Within DFT (PBEsol), the F_O defect (site 1 of 3) in MgSc₂GeO₆ (No. 14) (substitution level 1/24) is found to have a net spin moment of the cell of 1 μB and a largest spin moment on one atom of 0.127 μB.

The Pb_Li defect in LiHS (No. 40) (substitution level 1/16) was studied in r2SCAN+rVV10, where its net spin moment of the cell equals 1 μB and its largest spin moment on one atom equals 0.191 μB.

Within RPBE, the neutral Oᵢ defect in α-BiFeO₃ (supercell size: 30 atoms) is found to have a net spin moment of the cell of 0.000 μB and a largest spin moment on one atom of 3.729 μB.

Within PBE+D3(BJ), the Nb_W defect in WMoS₃Te (No. 156) (1 in every 4, with -1.5% equibiaxial strain parallel to (0001) in the ordered crystal's frame) (remark: doubtful: the moment doesn't fit the electron count, so bands are partly filled on this k-mesh) is found to have a net spin moment of the cell of 0.861 μB and a largest spin moment on one atom of 0.158 μB.

Within DFT (PBE), the Sn_V defect in cubic perovskite RbVF₃ (substitution level 1/8) is found to have a net spin moment of the cell of 3 μB and a largest spin moment on one atom of 3.024 μB.

The N_O defect (site 2 of 4) in MgCdS₂O₈ (No. 38) (N doping level: 12.5%) was studied in PBE+D3, where its net spin moment of the cell equals 1 μB and its largest spin moment on one atom equals 0.285 μB.

Within PBE+D3(BJ), the Fe_W defect (next to 4 S and 2 Se) in W₂S₃Se (No. 12) (substitution level 1/8) is found to have a net spin moment of the cell of 2 μB and a largest spin moment on one atom of 1.771 μB.

The W_Ta defect (site 3 of 3) in Ta₃SbO₁₀ (No. 6) (substitution level 1/6) was studied in PBEsol+U (remark: doubtful), where its net spin moment of the cell equals 0.333 μB and its largest spin moment on one atom equals 0.085 μB.

The Pb_In defect in a sheet of InGaSe₂ (substitution level 1/8) was studied in DFT (PBEsol), where its net spin moment of the cell equals 1 μB and its largest spin moment on one atom equals 0.130 μB.

A neutral H interstitial in LiBr (I4/mmm) (under +2% of biaxial strain in the (001) plane, 32-atom cell) was studied in DFT (PBE), where its net spin moment of the cell equals 1 μB and its largest spin moment on one atom equals 0.206 μB.

The O_F defect (next to 3 Sn and 1 Sr) in SrSnF₄ (No. 166) (substitution level 1/16) was studied in AM05, where its net spin moment of the cell equals 1 μB and its largest spin moment on one atom equals 0.201 μB.

The B_Si defect in Mg₂GeSiN₄ (No. 4) (substitution level 1/4) was studied in DFT (PBEsol), where its net spin moment of the cell equals 0.999 μB and its largest spin moment on one atom equals 0.170 μB.

A neutral Te vacancy (site 4 of 4) in SnGe4SeTe4 (Cm) (30-atom cell) was studied in r2SCAN meta-GGA, where its net spin moment of the cell equals 0.000 μB and its largest spin moment on one atom equals 0.000 μB.

The S_F defect in wurtzite LiF (substitution level 1/18) was studied in PW91, where its net spin moment of the cell equals 1 μB and its largest spin moment on one atom equals 0.763 μB.

The neutral V_Ga defect (6-fold site) in GaAlO₃ (No. 8) (supercell size: 30 atoms) was studied in r2SCAN meta-GGA, where its net spin moment of the cell equals 3 μB and its largest spin moment on one atom equals 0.625 μB.

Within DFT-LDA, the Fe_Co defect in delafossite PdCoO₂ (Fe doping level: 14.3%) (remark: doubtful) is found to have a net spin moment of the cell of 0.678 μB.

The neutral V_As defect (site 2 of 6) in Ga₅AlAs₆ (No. 156) (supercell size: 36 atoms) was studied in DFT (PBEsol) (remark: doubtful), where its net spin moment of the cell equals 0.249 μB and its largest spin moment on one atom equals 0.022 μB.

Within DFT (PBEsol), the neutral V_Ga defect (site 1 of 3) in GaAlN₂ (No. 8) (supercell size: 36 atoms) is found to have a net spin moment of the cell of 3 μB and a largest spin moment on one atom of 0.426 μB.

The C_N defect (site 2 of 2) in β-Si₃N₄ (C doping level: 6.25%) was studied in r2SCAN meta-GGA, where its net spin moment of the cell equals 0.999 μB and its largest spin moment on one atom equals 0.392 μB.

The P_O defect (3-fold site) in SrAg₄PbO₄ (No. 5) (substitution level 1/12) was studied in DFT (PBE), where its net spin moment of the cell equals 1 μB and its largest spin moment on one atom equals 0.208 μB.

Within revPBE, the neutral V_P defect in LiPSe₂ (No. 9) (+2.4% biaxial strain in the (100) plane of the ordered structure, 32-atom supercell) (remark: doubtful) is found to have a net spin moment of the cell of 0.321 μB and a largest spin moment on one atom of 0.046 μB.

Within DFT (PBEsol), a neutral Li interstitial in ferroelectric LiTaO3 (R3c) (40-atom cell) (remark: doubtful) is found to have a net spin moment of the cell of 0.086 μB and a largest spin moment on one atom of 0.018 μB.

The Sb_Mo defect (site 4 of 4) in MoSSe (No. 156) (Sb doping level: 8.33%) was studied in vdW-DF-C09 (remark: doubtful), where its net spin moment of the cell equals 0.320 μB and its largest spin moment on one atom equals 0.116 μB.

Within HSE06 hybrid DFT, the C_N defect (site 1 of 4) in GeSi₂N₄ (No. 11) (C doping level: 12.5%) (remark: doubtful) is found to have a net spin moment of the cell of 0.200 μB and a largest spin moment on one atom of 0.095 μB.